DFT results

amorphous SiO2 with 4.1 OH per nm², band of the antisymmetric deformation of CH3 bonded to C (3 modes per cell) at the reacting site before the step O-H* + (O)2Hf(NEtMe)2* → (O)3Hf(NEtMe)* + HNEtMe (earlier: Hf(NEtMe)4 binds at O-H and loses NEtMe as HNEtMe, then the grafted group loses NEtMe as HNEtMe to another O-H), 1.5 nm² cell by r²SCAN+rVV10 (remark: one small patch, and a learned potential made the glass) => proportion of the band due to the named motion 71 %